Within DFT-HSE06, O vacancy with added Cl near the amorphous SiO$_2$/amorphous InGaZnO$_4$ interface (model 2) (6.6 Å into the a-InGaZnO$_4$ from interface 1) (remark: one site in one model; shallow levels aren't counted) is found to have a Fermi-level-independent charge state in the band gap of amorphous InGaZnO$_4$ of 1 e.
Within HISS, Sn on Ga's site with added H near the interface of amorphous Al2O3 on amorphous InGaZnO4 (2.5 Å into the amorphous InGaZnO4 from interface 1) (remark: one site in one model; shallow levels aren't counted; includes a wider rearrangement of the stack) is found to have a Fermi-level-independent charge state in the band gap of amorphous InGaZnO$_4$ of 2 e.
interstitial H near the interface of amorphous HfO2 on amorphous InGaZnO4 (1.0 Å into the amorphous InGaZnO4 from interface 1, bonded to 1 O at charge +1, bonded to 1 In + 1 Zn at charge -1) was studied in TASK (remark: one site in one model; shallow levels aren't counted), where its Fermi-level-independent charge state in the band gap of amorphous InGaZnO$_4$ equals 1 e.